DFT results

Crystal, Symmetry, System, Method, Remark, Density of states within about 0.2 eV of the Fermi level [states/eV per atom]
Bi3Pd2Sr2, #12, "(100) surface, 15.9 Å slab", DFT (r2SCAN), -, 0.334
Ag4Au4Pd, #139, "(100) surface, 8.6 Å slab", DFT (r2SCAN), doubtful, 0.341